First-principles data

* amorphous In-Zn mixed oxide with a molar In-to-Zn ratio of 2:1, O atom (bonded to 3 In; 2.77 Å from the defect) at an O vacancy holding two H (charge 0; as two H on metals; the missing O was bonded to 2 In and 2 Zn; nearest metals Zn at 2.1 Å, In at 2.3 Å, In at 2.5 Å, In at 3.0 Å and Zn at 3.3 Å): r²SCAN (remark: not checked against measurements; a learned potential made the glass; includes a lasting rearrangement of the glass; with the core hole its sign may differ) initial-state O 1s binding-energy shift (relative to its element's mean in the defect-free film) -0.27 eV, initial-state O 1s binding-energy shift (relative to the same atom without the defect) -0.04 eV